Calculated properties

Formula, Symmetry, Functional, Reflectance at a wavelength of 450 nm [%], Reflectance at a wavelength of 550 nm [%], Reflectance at a wavelength of 633 nm [%], Reflectance at a wavelength of 650 nm [%]
MgZr2TiN, P4/mmm, r2SCAN, 50, 49, 49, 50
Y6Au5Ga, Immm, r2SCAN, 39, 43, 47, 48
Ca2Rh2Sn, C2/c, r2SCAN, 53, 53, 53, 53
La5Se5S2, C2/m, r2SCAN+rVV10, 24, 21, 20, 19
EuAg2Al3, P6/mmm, r2SCAN, 53, 64, 63, 63
LaMgZn2, Fm-3m, r2SCAN, 58, 58, 67, 68
full-Heusler MnCo2As, -, r2SCAN, 56, 50, 42, 40
BaAu2In2, Pnma, r2SCAN, 48, 54, 66, 67
ZrRuAl5, P4/mmm, r2SCAN, 43, 48, 54, 53
Ba2AuTe2F2, P-4m2, r2SCAN+rVV10, 24, 16, 15, 16
ZrRh4Al5, P4/mmm, r2SCAN, 45, 49, 55, 56
Y8GeSe3S4, R-3m, r2SCAN, 21, 27, 37, 43
Pd2ZnAl4, P4/mmm, r2SCAN, 59, 53, 48, 48
SrPdGa, P-6m2, r2SCAN, 56, 64, 61, 60
Ca3Ag2Ga4, C2/m, r2SCAN, 60, 66, 66, 66
Mg3RhBi, Pm, r2SCAN, 53, 55, 58, 58
MgRh2Pt, Imma, r2SCAN, 65, 73, 77, 77
TiRh2, Pnma, r2SCAN, 58, 55, 57, 57
ErCuSb2, P4/nmm, r2SCAN, 48, 48, 49, 49
Ba2AuGeSi2, Fmmm, r2SCAN, 40, 42, 42, 42
Mg6Pd5Pt, Cmmm, r2SCAN, 53, 64, 69, 70
Zr3Fe2Co, P4/mmm, r2SCAN, 49, 52, 53, 52
Ni3IrSb8, P2/m, r2SCAN, 59, 58, 56, 56
MgIn5, Cmmm, r2SCAN, 91, 91, 91, 91